A Cl atom (bonded to Si of the surface) of reacted Si2Cl6 (split into Cl5Si2 (on Si) and Cl (on Si)) on p(2×2) asymmetric-dimer reconstruction of clean Si(100) (coverage 0.85 × 10¹⁴ cm⁻²) was studied in r2SCAN ΔSCF on r2SCAN+rVV10 geometries (remark: not checked against measurements; other products may be lower), where its core-level Cl 2p3/2 binding-energy shift (relative to Cl bonded to Si in gaseous Si2Cl6) equals -2.43 eV, its initial-state part of the Cl 2p3/2 shift (relative to Cl bonded to Si in gaseous Si2Cl6) equals -0.51 eV and its final-state (screening) part of the Cl 2p3/2 shift (relative to Cl bonded to Si in gaseous Si2Cl6) equals -1.92 eV. Within HSE06 ΔSCF on r2SCAN+rVV10 geometries, a Cl atom (in Cl3Zr; bonded to Zr) of the adsorbed product of the step N-H* + ZrCl4 → N-ZrCl3* + HCl on β-Si3N4(0001) with 6.0 NH2 and 6.0 NH per nm² (coverage 0.67 per nm²) (remark: not checked against measurements; the product may have lower forms) is found to have a core-level Cl 2p3/2 binding-energy shift (relative to Cl bonded to Zr in gaseous ZrCl4) of -3.99 eV. A Cl atom (bonded to C of the surface) of reacted Cl2 (split into CH3Cl (with CH3 from the slab, with no bond to the surface) and Cl (on Si)) on am-SiO2 with a surface concentration of 4.1 Si-CH3 moieties per nm² (coverage 0.69 × 10¹⁴ cm⁻²) was studied in HSE06 ΔSCF on r2SCAN+rVV10 geometries (remark: not checked against measurements; one small patch, and a learned potential made the glass; other products may be lower), where its core-level Cl 2p3/2 binding-energy shift (relative to Cl bonded to Cl in gaseous Cl2) equals -2.88 eV. Within r2SCAN ΔSCF on r2SCAN+rVV10 geometries, a Cl atom (bonded to 2 Zn of the surface) of reacted HfCl4 (split into Cl3Hf (on F, O and Zn) and Cl (on Zn)) on fluorinated wurtzite ZnO(10-10), with 11.9 F per nm² (coverage 0.75 per nm²) (remark: not checked against measurements; the surface is metastable, as it has a lower form; other products may be lower) is found to have a core-level Cl 2p3/2 binding-energy shift (relative to Cl bonded to Hf in gaseous HfCl4) of -0.61 eV, an initial-state part of the Cl 2p3/2 shift (relative to Cl bonded to Hf in gaseous HfCl4) of 0.58 eV and a final-state (screening) part of the Cl 2p3/2 shift (relative to Cl bonded to Hf in gaseous HfCl4) of -1.19 eV.